Relaxed structures from a DFT study of CHNH adsorbed on Al/Cu-terminated η2-CuAl(001) (axes b < c < a)

They can include metastable forms and reference structures, such as a clean host or a free molecule. Learned potentials proposed many of the starting structures, and made any amorphous part.

A slab (Al60CCu55H2N), relaxed in rev-vdW-DF2 with the first 80 atoms held:
119
Lattice="11.861 0 0 -5.7262 10.3872 0 0 0 27.5" pbc="T T F"
Al 3.222 1.439 6
Cu 5.719 1.651 6.026
Al -0.295 3.516 6
Cu 2.202 3.728 6.026
Al 8.048 5.594 6
Cu -1.315 5.806 6.026
Al 4.531 7.671 6
Cu 7.028 7.883 6.026
Al 1.013 9.749 6
Cu 3.511 9.961 6.026
Al 8.217 1.863 6.053
Al 4.699 3.94 6.053
Al 1.182 6.018 6.053
Al -2.335 8.095 6.053
Al 6.008 10.173 6.053
Cu 1.074 1.818 7.314
Cu 9.417 3.895 7.314
Cu 5.9 5.973 7.314
Cu 2.382 8.05 7.314
Cu -1.135 10.128 7.314
Cu 10.333 1.429 7.399
Cu 6.815 3.507 7.399
Cu 3.298 5.584 7.399
Cu -0.219 7.662 7.399
Cu -3.737 9.739 7.399
Al 5.745 1.694 8.638
Al 2.228 3.772 8.638
Al -1.29 5.849 8.638
Al 7.054 7.926 8.638
Al 3.536 10.004 8.638
Al 2.954 0.985 8.86
Al -0.563 3.063 8.86
Al 7.78 5.14 8.86
Al 4.263 7.217 8.86
Al 0.745 9.295 8.86
Al 0.163 0.276 9.083
Al 8.507 2.353 9.083
Al 4.989 4.431 9.083
Al 1.472 6.508 9.083
Al -2.046 8.586 9.083
Cu 7.436 0.541 10.321
Cu 3.919 2.618 10.321
Cu 0.401 4.696 10.321
Cu -3.116 6.773 10.321
Cu 5.227 8.851 10.321
Cu 4.834 0.152 10.406
Cu 1.317 2.229 10.406
Cu -2.201 4.307 10.406
Cu 6.143 6.384 10.406
Cu 2.625 8.462 10.406
Al 9.552 0.107 11.668
Cu 0.189 0.319 11.694
Al 2.686 0.531 11.72
Al 6.035 2.185 11.668
Cu 8.532 2.397 11.694
Al -0.832 2.608 11.72
Al 2.517 4.262 11.668
Cu 5.015 4.474 11.694
Al 7.512 4.686 11.72
Al -1 6.34 11.668
Cu 1.497 6.551 11.694
Al 3.995 6.763 11.72
Al -4.518 8.417 11.668
Cu -2.02 8.629 11.694
Al 0.477 8.841 11.72
Cu 7.404 0.486 12.982
Cu 3.886 2.564 12.982
Cu 0.369 4.641 12.982
Cu -3.148 6.718 12.982
Cu 5.195 8.796 12.982
Cu 4.802 0.097 13.067
Cu 1.284 2.175 13.067
Cu -2.233 4.252 13.067
Cu 6.111 6.33 13.067
Cu 2.593 8.407 13.067
Al 0.214 0.362 14.305
Al 8.557 2.44 14.305
Al 5.04 4.517 14.305
Al 1.523 6.595 14.305
Al -1.995 8.672 14.305
Al 5.782 1.766 14.534
Al 2.263 3.836 14.536
Al -1.252 5.924 14.524
Al 3.568 10.093 14.515
Al 7.092 7.94 14.576
Al 2.987 1.038 14.729
Al 4.249 7.264 14.73
Al -0.538 3.104 14.763
Al 7.841 5.165 14.752
Al 0.773 9.343 14.755
Cu 5.472 9.237 16.03
Cu -3.832 9.628 15.995
Cu 10.288 1.256 16.117
Cu 6.728 3.382 16.08
Cu 3.221 5.438 16.074
Cu -0.303 7.517 16.069
Cu 7.695 0.98 16.172
Cu 4.178 3.071 16.187
Cu 0.656 5.108 16.177
Cu -2.876 7.232 16.213
Al 8.928 3.068 17.111
Al 5.442 5.212 17.136
Al 1.899 7.219 17.111
Al -1.648 9.294 17.111
Cu 3.046 1.125 17.214
Cu 4.354 7.385 17.23
Al 5.509 1.305 17.297
Cu -0.472 3.162 17.276
Al 1.952 3.291 17.273
Cu 7.867 5.333 17.262
Al -1.521 5.448 17.295
Cu 0.836 9.447 17.252
Al 3.334 9.616 17.278
Al 0.534 0.786 17.456
Al 6.871 7.698 17.552
N -5.233 10.168 19.137
C 6.754 8.861 19.201
H 0.363 0.266 20.033
H 6.711 8.432 20.219

A slab (Al60CCu55H2N), relaxed in rev-vdW-DF2 with the first 80 atoms held:
119
Lattice="11.861 0 0 -5.7262 10.3872 0 0 0 27.5" pbc="T T F"
Al 3.222 1.439 6
Cu 5.719 1.651 6.026
Al -0.295 3.516 6
Cu 2.202 3.728 6.026
Al 8.048 5.594 6
Cu -1.315 5.806 6.026
Al 4.531 7.671 6
Cu 7.028 7.883 6.026
Al 1.013 9.749 6
Cu 3.511 9.961 6.026
Al 8.217 1.863 6.053
Al 4.699 3.94 6.053
Al 1.182 6.018 6.053
Al -2.335 8.095 6.053
Al 6.008 10.173 6.053
Cu 1.074 1.818 7.314
Cu 9.417 3.895 7.314
Cu 5.9 5.973 7.314
Cu 2.382 8.05 7.314
Cu -1.135 10.128 7.314
Cu 10.333 1.429 7.399
Cu 6.815 3.507 7.399
Cu 3.298 5.584 7.399
Cu -0.219 7.662 7.399
Cu -3.737 9.739 7.399
Al 5.745 1.694 8.638
Al 2.228 3.772 8.638
Al -1.29 5.849 8.638
Al 7.054 7.926 8.638
Al 3.536 10.004 8.638
Al 2.954 0.985 8.86
Al -0.563 3.063 8.86
Al 7.78 5.14 8.86
Al 4.263 7.217 8.86
Al 0.745 9.295 8.86
Al 0.163 0.276 9.083
Al 8.507 2.353 9.083
Al 4.989 4.431 9.083
Al 1.472 6.508 9.083
Al -2.046 8.586 9.083
Cu 7.436 0.541 10.321
Cu 3.919 2.618 10.321
Cu 0.401 4.696 10.321
Cu -3.116 6.773 10.321
Cu 5.227 8.851 10.321
Cu 4.834 0.152 10.406
Cu 1.317 2.229 10.406
Cu -2.201 4.307 10.406
Cu 6.143 6.384 10.406
Cu 2.625 8.462 10.406
Al 9.552 0.107 11.668
Cu 0.189 0.319 11.694
Al 2.686 0.531 11.72
Al 6.035 2.185 11.668
Cu 8.532 2.397 11.694
Al -0.832 2.608 11.72
Al 2.517 4.262 11.668
Cu 5.015 4.474 11.694
Al 7.512 4.686 11.72
Al -1 6.34 11.668
Cu 1.497 6.551 11.694
Al 3.995 6.763 11.72
Al -4.518 8.417 11.668
Cu -2.02 8.629 11.694
Al 0.477 8.841 11.72
Cu 7.404 0.486 12.982
Cu 3.886 2.564 12.982
Cu 0.369 4.641 12.982
Cu -3.148 6.718 12.982
Cu 5.195 8.796 12.982
Cu 4.802 0.097 13.067
Cu 1.284 2.175 13.067
Cu -2.233 4.252 13.067
Cu 6.111 6.33 13.067
Cu 2.593 8.407 13.067
Al 0.214 0.362 14.305
Al 8.557 2.44 14.305
Al 5.04 4.517 14.305
Al 1.523 6.595 14.305
Al -1.995 8.672 14.305
Al 5.79 1.764 14.538
Al 2.284 3.856 14.525
Al 3.58 10.081 14.527
Al -1.224 5.822 14.588
Al 7.006 7.982 14.555
Al 2.999 1.056 14.741
Al 7.782 5.134 14.734
Al -0.488 3.065 14.754
Al 4.26 7.294 14.782
Al 0.764 9.343 14.77
Cu -2.926 7.098 15.785
Cu -3.812 9.622 15.938
Cu 10.233 1.29 16.081
Cu 6.735 3.367 16.089
Cu 3.256 5.44 16.098
Cu -0.363 7.524 16.083
Cu 7.664 0.957 16.204
Cu 4.178 3.03 16.192
Cu 0.682 5.148 16.219
Cu 5.525 9.296 16.254
Al 0.579 0.992 17.109
Al 8.945 3.118 17.112
Al 5.472 5.178 17.142
Al 1.915 7.222 17.105
Cu 3.03 1.05 17.254
Al 5.447 1.2 17.276
Cu -0.496 3.262 17.259
Al 1.996 3.349 17.294
Cu 7.888 5.344 17.288
Cu 4.461 7.385 17.304
Cu 0.745 9.387 17.292
Al 3.287 9.596 17.292
Al -1.434 5.598 17.539
Al 7.095 7.689 17.504
Al -1.925 8.972 17.451
C -2.836 6.407 18.687
N -3.137 7.886 18.655
H -3.227 8.255 19.611
H -3.029 5.989 19.686

A slab (Al60CCu55H2N), relaxed in rev-vdW-DF2 with the first 80 atoms held:
119
Lattice="11.861 0 0 -5.7262 10.3872 0 0 0 27.5" pbc="T T F"
Al 3.222 1.439 6
Cu 5.719 1.651 6.026
Al -0.295 3.516 6
Cu 2.202 3.728 6.026
Al 8.048 5.594 6
Cu -1.315 5.806 6.026
Al 4.531 7.671 6
Cu 7.028 7.883 6.026
Al 1.013 9.749 6
Cu 3.511 9.961 6.026
Al 8.217 1.863 6.053
Al 4.699 3.94 6.053
Al 1.182 6.018 6.053
Al -2.335 8.095 6.053
Al 6.008 10.173 6.053
Cu 1.074 1.818 7.314
Cu 9.417 3.895 7.314
Cu 5.9 5.973 7.314
Cu 2.382 8.05 7.314
Cu -1.135 10.128 7.314
Cu 10.333 1.429 7.399
Cu 6.815 3.507 7.399
Cu 3.298 5.584 7.399
Cu -0.219 7.662 7.399
Cu -3.737 9.739 7.399
Al 5.745 1.694 8.638
Al 2.228 3.772 8.638
Al -1.29 5.849 8.638
Al 7.054 7.926 8.638
Al 3.536 10.004 8.638
Al 2.954 0.985 8.86
Al -0.563 3.063 8.86
Al 7.78 5.14 8.86
Al 4.263 7.217 8.86
Al 0.745 9.295 8.86
Al 0.163 0.276 9.083
Al 8.507 2.353 9.083
Al 4.989 4.431 9.083
Al 1.472 6.508 9.083
Al -2.046 8.586 9.083
Cu 7.436 0.541 10.321
Cu 3.919 2.618 10.321
Cu 0.401 4.696 10.321
Cu -3.116 6.773 10.321
Cu 5.227 8.851 10.321
Cu 4.834 0.152 10.406
Cu 1.317 2.229 10.406
Cu -2.201 4.307 10.406
Cu 6.143 6.384 10.406
Cu 2.625 8.462 10.406
Al 9.552 0.107 11.668
Cu 0.189 0.319 11.694
Al 2.686 0.531 11.72
Al 6.035 2.185 11.668
Cu 8.532 2.397 11.694
Al -0.832 2.608 11.72
Al 2.517 4.262 11.668
Cu 5.015 4.474 11.694
Al 7.512 4.686 11.72
Al -1 6.34 11.668
Cu 1.497 6.551 11.694
Al 3.995 6.763 11.72
Al -4.518 8.417 11.668
Cu -2.02 8.629 11.694
Al 0.477 8.841 11.72
Cu 7.404 0.486 12.982
Cu 3.886 2.564 12.982
Cu 0.369 4.641 12.982
Cu -3.148 6.718 12.982
Cu 5.195 8.796 12.982
Cu 4.802 0.097 13.067
Cu 1.284 2.175 13.067
Cu -2.233 4.252 13.067
Cu 6.111 6.33 13.067
Cu 2.593 8.407 13.067
Al 0.214 0.362 14.305
Al 8.557 2.44 14.305
Al 5.04 4.517 14.305
Al 1.523 6.595 14.305
Al -1.995 8.672 14.305
Al 5.784 1.766 14.525
Al 2.267 3.834 14.534
Al -1.234 5.929 14.523
Al 7.134 7.931 14.544
Al 3.485 10.052 14.573
Al -0.521 3.132 14.738
Al 4.273 7.207 14.742
Al 2.968 1.028 14.767
Al 7.848 5.157 14.758
Al 0.728 9.367 14.766
Cu 5.417 9.168 15.793
Cu 10.259 1.319 15.931
Cu 6.722 3.363 16.063
Cu 3.202 5.426 16.089
Cu -0.271 7.514 16.091
Cu -3.888 9.601 16.084
Cu 7.713 0.986 16.229
Cu 4.144 3.027 16.19
Cu 0.655 5.107 16.197
Cu -2.843 7.215 16.206
Al 8.912 3.048 17.123
Al 5.417 5.155 17.104
Al 1.95 7.27 17.142
Al -1.624 9.29 17.105
Cu 2.958 1.075 17.28
Al 5.49 1.288 17.295
Cu -0.498 3.124 17.251
Al 1.918 3.26 17.264
Cu 7.836 5.334 17.268
Al -1.533 5.418 17.292
Cu 4.365 7.382 17.263
Cu 0.905 9.462 17.278
Al 6.866 7.658 17.439
Al 0.255 0.633 17.529
Al 3.53 9.827 17.532
N 5.641 8.364 18.712
C 5.229 9.801 18.729
H 5.55 7.922 19.633
H 5.106 10.157 19.768

A slab (Al60CCu55H2N), relaxed in rev-vdW-DF2 with the first 80 atoms held:
119
Lattice="11.861 0 0 -5.7262 10.3872 0 0 0 27.5" pbc="T T F"
Al 3.222 1.439 6
Cu 5.719 1.651 6.026
Al -0.295 3.516 6
Cu 2.202 3.728 6.026
Al 8.048 5.594 6
Cu -1.315 5.806 6.026
Al 4.531 7.671 6
Cu 7.028 7.883 6.026
Al 1.013 9.749 6
Cu 3.511 9.961 6.026
Al 8.217 1.863 6.053
Al 4.699 3.94 6.053
Al 1.182 6.018 6.053
Al -2.335 8.095 6.053
Al 6.008 10.173 6.053
Cu 1.074 1.818 7.314
Cu 9.417 3.895 7.314
Cu 5.9 5.973 7.314
Cu 2.382 8.05 7.314
Cu -1.135 10.128 7.314
Cu 10.333 1.429 7.399
Cu 6.815 3.507 7.399
Cu 3.298 5.584 7.399
Cu -0.219 7.662 7.399
Cu -3.737 9.739 7.399
Al 5.745 1.694 8.638
Al 2.228 3.772 8.638
Al -1.29 5.849 8.638
Al 7.054 7.926 8.638
Al 3.536 10.004 8.638
Al 2.954 0.985 8.86
Al -0.563 3.063 8.86
Al 7.78 5.14 8.86
Al 4.263 7.217 8.86
Al 0.745 9.295 8.86
Al 0.163 0.276 9.083
Al 8.507 2.353 9.083
Al 4.989 4.431 9.083
Al 1.472 6.508 9.083
Al -2.046 8.586 9.083
Cu 7.436 0.541 10.321
Cu 3.919 2.618 10.321
Cu 0.401 4.696 10.321
Cu -3.116 6.773 10.321
Cu 5.227 8.851 10.321
Cu 4.834 0.152 10.406
Cu 1.317 2.229 10.406
Cu -2.201 4.307 10.406
Cu 6.143 6.384 10.406
Cu 2.625 8.462 10.406
Al 9.552 0.107 11.668
Cu 0.189 0.319 11.694
Al 2.686 0.531 11.72
Al 6.035 2.185 11.668
Cu 8.532 2.397 11.694
Al -0.832 2.608 11.72
Al 2.517 4.262 11.668
Cu 5.015 4.474 11.694
Al 7.512 4.686 11.72
Al -1 6.34 11.668
Cu 1.497 6.551 11.694
Al 3.995 6.763 11.72
Al -4.518 8.417 11.668
Cu -2.02 8.629 11.694
Al 0.477 8.841 11.72
Cu 7.404 0.486 12.982
Cu 3.886 2.564 12.982
Cu 0.369 4.641 12.982
Cu -3.148 6.718 12.982
Cu 5.195 8.796 12.982
Cu 4.802 0.097 13.067
Cu 1.284 2.175 13.067
Cu -2.233 4.252 13.067
Cu 6.111 6.33 13.067
Cu 2.593 8.407 13.067
Al 0.214 0.362 14.305
Al 8.557 2.44 14.305
Al 5.04 4.517 14.305
Al 1.523 6.595 14.305
Al -1.995 8.672 14.305
Al 2.262 3.853 14.522
Al -1.247 5.919 14.53
Al 7.081 7.992 14.517
Al 3.602 10.075 14.5
Al 5.75 1.701 14.605
Al -0.534 3.113 14.749
Al 2.977 1.047 14.811
Al 7.825 5.206 14.756
Al 4.283 7.263 14.752
Al 0.803 9.336 14.784
Cu 6.752 3.409 16.027
Cu -3.827 9.588 16.024
Cu 7.702 0.978 16.092
Cu 10.253 1.294 16.064
Cu 3.197 5.452 16.081
Cu -0.33 7.543 16.071
Cu 4.175 3.034 16.182
Cu 0.651 5.14 16.19
Cu -2.895 7.179 16.158
Cu 5.46 9.286 16.171
Al 0.586 0.966 17.114
Al 8.912 3.042 17.148
Al 5.386 5.154 17.138
Al 1.849 7.274 17.114
Cu 3.028 1.124 17.339
Cu -0.469 3.209 17.257
Al 2.014 3.382 17.32
Cu 7.855 5.293 17.28
Al -1.529 5.459 17.314
Cu 4.315 7.392 17.261
Al 6.809 7.559 17.311
Cu 0.73 9.526 17.302
Al 3.255 9.647 17.283
Al -1.78 9.047 17.356
Al 5.772 1.709 17.533
C 5.413 0.21 18.733
N -1.755 10.279 18.748
H 5.93 0.023 19.686
H -2.212 10.308 19.662
